Simulation summary

HSE predicts that AgZnGaSe3 (space group C2221) has a calculated smallest valence-to-conduction band separation at the same k-point of 1.58 eV. Meep, on r2SCAN+rVV10 predicts that Pt2ZnGa (space group P4/mmm) has a dense-line contrast of the mask of 97.2 % and a reticle-induced offset in best focus between two pitches of 5.5 nm. r2SCAN+rVV10 gives the (11-26) surface of NaAsTe2 (space group R-3m) a γ_surf of 0.36 J/m2. r²SCAN predicts that double perovskite Ba2SmSbO6 has a shear modulus μ of 77 GPa and a tensile modulus of 196 GPa. Boltzmann equation in r2SCAN+rVV10, with Al's mass set to 69.7 gives GaAlSb2 (space group R3m) (temperature: 300, mass of: Al, mass: 69.7) an average lattice thermal conductivity at room temperature (BTE, r2SCAN) with the atomic mass of one element changed of 39.32 W/m·K, a phonon thermal conductivity κph in the highest-κ direction at room temperature, from the Boltzmann equation with r2SCAN and a modified mass for one element of 40.56 W/m·K, a r2SCAN BTE phonon thermal conductivity κph in the direction of poorest heat conduction at room temperature, with one element assigned a different mass of 36.82 W/m·K, a lattice thermal conductivity anisotropy κ_max/κ_min at room temperature with one element's mass changed (BTE, r2SCAN) of 1.10, a κ_lat (avg., isotopically pure, 300 K, r2SCAN-BTE, mass of one element modified) of 40.02 W/m·K and a mean phonon Γ/ω at room temperature (r2SCAN BTE, atomic mass of one species altered) of 0.47 %. Boltzmann equation in r2SCAN+rVV10, with Hg's mass set to 112.4 predicts that Cu2HgSiTe2Se2 (space group Fmm2) (temperature: 300, mass of: Hg, mass: 112.4) has an off-diagonal share of the phonon thermal conductivity at room temperature from r2SCAN Boltzmann transport with one atomic species assigned a different mass of 10.52 %, a four-phonon scattering fraction for heat-carrying modes at room temperature from the Boltzmann transport equation with r2SCAN and an altered atomic mass for one element of 32.4 %, a phonon mean free path at 50% cumulative lattice thermal conductivity at room temperature (BTE, r2SCAN, one element's mass changed) of 11.7 nm, a BTE-calculated LTC along the a axis at room temperature using r2SCAN with one element assigned a different mass of 1.13 W/m·K, a b-axis lattice thermal conductivity at room temperature (BTE, r2SCAN) with the atomic mass of one element changed of 1.31 W/m·K and a lattice thermal conductivity along the c axis at room temperature (BTE, r2SCAN, one element's mass modified) of 0.87 W/m·K. r²SCAN predicts that the (201) face of HfIn (space group P4/mmm) has a γ_surf of 1.53 J/m2. r²SCAN predicts that TiNb5C4 (space group C2/m) has a calculated bandgap energy of 0.00 eV.